Computed values

We ran rev-vdW-DF2 on W₂P₃ in P-6m2, no. 187 and found that its formation energy from the elements is -0.38 eV/atom.
We ran DFT (LDA) on RbBrF6 in R-3m (remark: doubtful: it includes the strain energy of another functional's geometry) and found that its formation energy from the elements is -1.81 eV/atom.
We ran DFT (LDA) on Y₂InAlS₆ in R3, no. 146 and found that its formation energy from the elements is -1.52 eV/atom.
We ran r2SCAN+D3(BJ)-ATM on ZrVBi in I4/mmm, no. 139 and found that its formation energy from the elements is -0.21 eV/atom.
When Pb2Sn2S3Te in Pmmm is calculated with DFT (r2SCAN), the formation energy from the elements is -0.47 eV/atom.
When TaRu₃Al₂ in P4/mmm, no. 123 is calculated with MS-B86bl, the formation energy from the elements is -0.72 eV/atom.
We ran DFT (r2SCAN) on MgSc₂HfO₆ in R-3, no. 148 and found that its formation energy from the elements is -3.56 eV/atom.
When Hf₃Co₂Cu in P4/mmm, no. 123 is calculated with DFT (PBEsol), the formation energy from the elements is -0.30 eV/atom.